Calculations on Sc2RuNi (P4/mmm) with DFT (LDA) (remark: doubtful: it includes the strain energy of another functional's geometry) yield an enthalpy of formation of -0.6 eV atom⁻¹.
With PET-OMAD-S (machine-learned potential), we obtain for CaPdAgZn (R3m) a Hill-averaged shear modulus GH of 25.13 GPa, a modulus of elasticity (Hill average) of 65.03 GPa, an elastic modulus C11 of 124.8 GPa, an elastic modulus C12 of 60.36 GPa, an elastic modulus C13 of 24.88 GPa and an elastic modulus C33 of 57.16 GPa.
With OFR2, we obtain for a neutral V_Te center (site 2 of 3) in ordered ZnS0.25Te0.75 (P1) (periodic cell with 32 atoms) a computed largest gap near EF of 1.141 eV and a computed E_gap (HOMO-LUMO) of 1.141 eV.
With r2SCAN+SOC, we obtain for a neutral B_i center in MoPd6Zn (P4/mmm) (periodic cell with 32 atoms) an electronic density of states near the Fermi level (within about 0.4 eV) of 0.531 states/eV per atom.
With DFT-PBEsol, we obtain for a neutral Te vacancy (4-fold site) in CsUTiTe5 (Pmma) (32-atom cell, from the pure elements) a formation enthalpy of 1.4 eV.
Calculations on Cs2MnBr6 (Fm-3m) with HISS yield an effective mass of electrons of 0.66 m₀.
Calculations on a neutral Te_S center (next to 3 Bi and 3 Sb) in Bi3SbS3Te3 (Cm) (pure-element reservoirs, 30-atom supercell) with HSE06+D3(BJ) (remark: doubtful: it includes the strain energy of another functional's geometry) yield a formation enthalpy of 0.3 eV.
With hybrid DFT (HSE06), we obtain for Li2Co3NbO8 (P63mc) a computed largest gap near EF of 3.432 eV and a computed E_gap (HOMO-LUMO) of 3.432 eV.
Calculations on a neutral V_Ir center in Ca2Ir3Si (R-3m) (periodic cell with 24 atoms) with DFT (r2SCAN) yield an average displacement of first-nearest-neighbor atoms away from the defect site of 0.010 Å and a maximum host-atom displacement of 0.132 Å.
With DFT (LDA), we obtain for a Se_S center (site 3 of 7) in ordered Hf0.5Zr0.5S1.75Te0.25 (Pm) (site fraction 1/14) an electronic density of states near the Fermi level (within about 0.4 eV) of 0.160 states/eV per atom.
Calculations on the (100) facet of YCuBi2 (P4/nmm) (t_film = 4.5 Å) with DFT-PBEsol yield a work function φ of 4.0 eV.
With hybrid DFT (HSE06), we obtain for a neutral Ge_Ni center (next to 1 Ge, 4 Ni and 5 Si) in Ni3GeSi2 (P21/m) (pure-element reservoirs, 24-atom supercell) (remark: doubtful: it includes the strain energy of another functional's geometry) a formation enthalpy of 4.0 eV.
Calculations on a neutral Mg vacancy (next to 2 Hf and 10 Mg) in CaMg14Hf (P-6m2) (32-atom cell, from the pure elements) with hybrid DFT (HSE06) (remark: doubtful: it includes the strain energy of another functional's geometry) yield a formation enthalpy of 1.5 eV.
With DFT (r2SCAN), we obtain for the (110) facet of Al2SiS (I-42d) (t_film = 11.7 Å) a VBM depth below vacuum of 5.3 eV.
With DFT (r2SCAN), we obtain for a neutral V_Ti center (site 1 of 2) in ordered Hf0.25Ti0.75Si (Pmc21) (periodic cell with 32 atoms) an electronic density of states near the Fermi level (within about 0.4 eV) of 0.434 states/eV per atom.
With BEEF-vdW, we obtain for RaBe2P2 (I4/mmm) a harmonic mean of the directional hole effective masses of 0.249 m₀.
With DFT (LDA), we obtain for B2 ruthenium aluminide an electronic density of states near the Fermi level (within about 0.4 eV) of 0.740 states/eV per atom.
With r2SCAN+D3(BJ), we obtain for a Sb_Te center in K3TaSeTe3 (R3m) (site fraction 1/12) a net spin magnetic moment per cell of 1 μB and a largest on-site spin moment of 0.314 μB.
Calculations on Hg3STe2 (Cm) with AM05 yield a V/N of 32 Å³/atom.
With MS1, we obtain for a Mg_Cu center in KCuH2 (I-42d) (site fraction 1/8) (remark: doubtful) a net spin magnetic moment per cell of 1 μB.
With DFT (r2SCAN), we obtain for Sb substituting for S (site 2 of 4) in RbVP2S7 (C2) (1 in 28) a substitutional energy of 2.3 eV.
With DFT-PBEsol, we obtain for a (110) film of La4Sc (about 8 Å thick ({100} on the underlying cubic axes)) a cell parameter a of 5.104 Å, a unit-cell parameter b of 24.32 Å, a ⟨dNN⟩ of 3.308 Å and a height difference Δz between the highest and lowest atoms of 4.793 Å.
Calculations on HfCoPtIn (R3m) with DFT (r2SCAN) yield an electronic density of states near the Fermi level (within about 0.4 eV) of 0.267 states/eV per atom and a largest on-site spin moment of 1.704 μB.
With hybrid DFT (HSE06), we obtain for FePt2Ni8 (C2/m) a magnetic moment of 0.9 Bohr magnetons per atom.
With DFT-PBEsol, we obtain for the (100) facet of Ta7Mo (I4/mmm) (t_film = 4.6 Å) a surface energy σ of 2.7 J/m².
With PET-OMat-S (machine-learned potential), we obtain for BaCaCuN (Cmcm) a Hill-averaged shear modulus GH of 23.02 GPa, a modulus of elasticity (Hill average) of 58.03 GPa, a highest Γ-point phonon frequency of the simulation cell of 383.7 cm⁻¹, a Poisson's ratio (Hill) of 0.260, a longitudinal sound speed in the polycrystalline material of 4.024 km/s and a vt (polycrystal) of 2.290 km/s.
With r2SCAN+SOC, we obtain for the (10-11) facet of Mo2Al (P-3m1) (t_film = 11.0 Å) an electronic density of states near the Fermi level (within about 0.2 eV) of 0.534 states/eV per atom.
With PET-OMat-S (machine-learned potential), we obtain for a neutral Ba_i center in Cs2BaSn2Te4 (C2/m) (pure-element reservoirs, 27-atom supercell) a formation enthalpy of -0.5 eV.
With hybrid DFT (HSE06), we obtain for the (010) facet of ordered GaP0.2As0.6Sb0.2 (Imm2) (t_film = 6.1 Å) a conduction band minimum below the vacuum level of 4.6 eV.
Calculations on TiTaIr2 (P4/mmm) with PET-OMat-S (machine-learned potential) yield a B0 of 241 GPa.
With PBEsol+D3(BJ), we obtain for Zn3S2Se (Cmc21) (remark: doubtful: it includes the strain energy of another functional's geometry) an enthalpy of formation of -0.8 eV atom⁻¹.
With DFT (r2SCAN), we obtain for a W_Mo center in TaVMoRu (P4mm) (site fraction 1/8) a cell parameter a of 3.110 Å, a lattice parameter c of 6.231 Å, a doped-site bond distance d_avg, averaged over the 14 nearest neighbours of 2.873 Å and a relative change in volume per atom of 0.077 %.